Calculated properties

Formula & Method & Thermal ionisation energy of the first trapped electron [eV] & E_rel (first electron) [eV] \\
\hline
fourfold-coordinated vacancy adjacent to two Y dopants in polar HfO2 at Δμ(O) = −2 eV & VASP (HSE06 single points, Freysoldt) & 2.04 & 1.20 \\